First-principles data

r2SCAN on r2SCAN+rVV10 geometries predicts that a surface Mo atom (bonded to 2 O and 10 Mo, and to F of the adsorbate; 1.1 Å below the adsorbate-free surface's top heavy atom; one of 2 alike) beside reacted XeF2 (split into Xe (with no bond to the surface) and 2 × F (on Mo)) on Mo(110), with half a layer of O in threefold hollows (2×1) (coverage 0.89 per nm²) (remark: other products may be lower) has a Bader charge of Mo (ground state) of 0.77 e and a Bader charge of Mo (with the core hole, counting its charge) of 0.31 e.